Computed values

CaMnBi₂ (No. 129), (100) surface, d_slab = 4.5 Å by GGA-PBE (remark: not the ground state) → work function 3.60 eV
Zr₂NiP (No. 11), (010) surface, d_slab = 5.5 Å by GGA-PBE → work function 3.50 eV